Simulation summary

Q: What does ωB97M-V/SMD//B3LYP-D4 with 12 explicit outer waters give for the ligand-exchange equilibrium [Ge(C2H3O2)(OH)4]⁻ + C2H4O2 ⇌ [Ge(C2H3O2)2(OH)3]⁻ + H2O in water (ligand, in any protonation state: acetate) (remark: not checked against measurements, and ωB97M-V/SMD's mean absolute error on binding constants is 2.5 log units)?
A: The log K at 25 °C is 1.0 and the standard-state reaction Gibbs free energy (25 °C) is -5.8 kJ/mol.

Q: What does r2SCAN-D4/SMD//B3LYP-D4 with no outer waters give for the ligand-exchange equilibrium [TaF(OH)5]⁻ + HF ⇌ [TaOF2(OH)2(H2O)]⁻ + H2O in water (remark: not checked against measurements, and ωB97M-V/SMD's mean absolute error on binding constants is 9.3 log units)?
A: The log K at 25 °C is 10.7.

Q: What does ωB97M-V/SMD//B3LYP-D4 with 12 explicit outer waters plus a DLPNO-CCSD(T) correction found without them give for the aqueous equilibrium [HfF3(OH)(H2O)2] + HF + H2O ⇌ [HfF4(H2O)4] (remark: not checked against measurements, and ωB97M-V/SMD's mean absolute error on binding constants is 2.5 log units)?
A: The log K at 25 °C is 4.0.

Task: estimate the ωB97M-V/SMD//B3LYP-D4 with no outer waters result for [Hf(OH)4(H2O)2](aq) + C6H9NO6 ⇌ [Hf(C6H6NO6)(OH)(H2O)3](aq) + 2 H2O (ligand, in any protonation state: nitrilotriacetate) (remark: not checked against measurements, and ωB97M-V/SMD's mean absolute error on binding constants is 9.3 log units).
Answer: log K at 25 °C 22.2 and standard-state reaction Gibbs free energy (25 °C) -126.7 kJ/mol

Q: What does PBE0-D3(BJ)/SMD//B3LYP-D4 with 12 explicit outer waters give for the ligand-exchange equilibrium [Hf(OH)4(H2O)2] + C7H6O2 ⇌ [Hf(C7H5O2)(OH)3(H2O)2] + H2O in water (ligand, in any protonation state: benzoate) (remark: not checked against measurements, and ωB97M-V/SMD's mean absolute error on binding constants is 2.5 log units)?
A: The log K at 25 °C is 5.4.

Task: estimate the r2SCAN-D4/SMD//B3LYP-D4 with 12 explicit outer waters result for the aqueous equilibrium [ReO3(OH)(H2O)] + C2H2O4 ⇌ [ReO3(C2HO4)(H2O)2] (ligand, in any protonation state: oxalate) (remark: not checked against measurements, and ωB97M-V/SMD's mean absolute error on binding constants is 2.5 log units; a species may have a lower form).
Answer: log K at 25 °C -1.5

Q: What does ωB97M-V/SMD//B3LYP-D4 with no outer waters give for [Sn(C2H4NO2)(OH)3(H2O)](aq) + C2H5NO2 ⇌ [Sn(C2H4NO2)2(OH)2](aq) + 2 H2O (ligand, in any protonation state: glycinate) (remark: not checked against measurements, and ωB97M-V/SMD's mean absolute error on binding constants is 9.3 log units)?
A: The log K at 25 °C is 6.9 and the standard-state reaction Gibbs free energy (25 °C) is -39.3 kJ/mol.

Q: What does ωB97M-V/SMD//B3LYP-D4 with 12 explicit outer waters plus a DLPNO-CCSD(T) correction found without them give for the aqueous equilibrium [ReO3(OH)(H2O)] + C6H6O2 ⇌ [ReO3(C6H5O2)(H2O)] + H2O (ligand, in any protonation state: catecholate) (remark: not checked against measurements, and ωB97M-V/SMD's mean absolute error on binding constants is 2.5 log units; a species may have a lower form; a species often fell apart among outer waters)?
A: The log K at 25 °C is 3.2.